Simulation summary

With r2SCAN+rVV10, we obtain for the removal of one surface atom as PH3(g) on H-adsorbed InP(110) (θ = 10.9 H/nm², initially adsorbate-free surface) (1.47 nm² cell) (remark: not checked against measurements; a rebuilt layer, which a real surface needn't reach; an upper bound) a removal energy at the easiest site found, with any ligands taken from the surface of 0.94 eV.
Calculations on the removal of one surface atom as NH3(g) on GaN(0001), with OH on three in four of the top Ga atoms and H2O on the rest, after adsorbing 1.0 HF per nm² (1.05 nm² cell) with RPBE//r2SCAN+rVV10 (remark: not checked against measurements; an upper bound; the polar slab has an unscreened field; the starting surface has a lower form) yield a removal energy at the easiest site found, with any ligands taken from the surface of 0.74 eV.
With r2SCAN+rVV10, we obtain for the removal of one surface atom as RuF4(g) on initially bare Ru(0001), after adsorbing 15.9 F per nm² (0.76 nm² cell) (remark: not checked against measurements; an upper bound) a removal energy at the easiest site found, with any ligands taken from the surface of 2.77 eV.
Calculations on the removal of one surface atom as InF3(g) on (111) surface of cubic bixbyite In2O3, initially clean, after substitution of 2 F for each of 6.8 O atoms per nm² (1.78 nm² cell) with HSE06//r2SCAN+rVV10 (remark: not checked against measurements; a rebuilt layer, which a real surface needn't reach; an upper bound) yield a removal energy at the easiest site found, with any ligands taken from the surface of 4.45 eV.